Computed values

Q: What does r2SCAN give for Fe$_4$PtTa [F-43m]?
A: The unscreened plasma energy of the conduction electrons is 2.97 eV, the plasmonic figure of merit −ε′/ε″ at 633 nm is 0.02, the solar energy absorption of an opaque layer is 38 %, the visible light transmittance of a 10 nm film is 17 % and the average interband dielectric loss factor ε″ over the 800–2500 nm band is 61.

Task: estimate the r2SCAN result for Zr2Rh4Zn3 [C2/m].
Answer: unscreened plasma energy of the conduction electrons 3.89 eV, unscreened plasma energy (minimum over polarisation directions) 3.70 eV, energy of the lowest-lying plasmon 13.78 eV, solar energy absorption of an opaque layer 44 %, visible light transmittance of a 10 nm film 23 % and hyperbolic bandwidth 0.00 eV

Q: What does r2SCAN give for Cu$_3$SSe [Ama2]?
A: The unscreened plasma energy of the conduction electrons is 2.33 eV, the unscreened plasma energy (minimum over polarisation directions) is 1.16 eV, the energy of the lowest-lying plasmon is 1.79 eV, the energy width of the transparent range above the plasmon is 0.25 eV, the solar energy absorption of an opaque layer is 67 % and the visible light transmittance of a 10 nm film is 80 %.

Task: estimate the r2SCAN result for LaRuAl3 [P63/mmc].
Answer: unscreened plasma energy of the conduction electrons 1.88 eV, unscreened plasma energy (minimum over polarisation directions) 1.54 eV, energy of the lowest-lying plasmon 14.52 eV, solar energy absorption of an opaque layer 49 %, visible light transmittance of a 10 nm film 25 % and hyperbolic bandwidth 0.00 eV